{"compound": "ordered In1.5Al0.5Se3", "space_group": "Cm", "system": "substitutional bismuth on the selenium site (Bi_Se) (site 2 of 6), 1 of 18 replaced", "method": "r2SCAN+rVV10", "remark": "doubtful", "energy of substitution [eV]": 1.85}
{"compound": "Ti2O3", "space_group": "Immm", "system": "substitutional nitrogen on the oxygen site (N_O) (site 1 of 2), 1 of 27 replaced", "method": "HSE06", "remark": "doubtful: the cells may differ in a second way, such as a distortion that only some of them made, so their differences needn't come from the stated change", "energy of substitution [eV]": 2.12}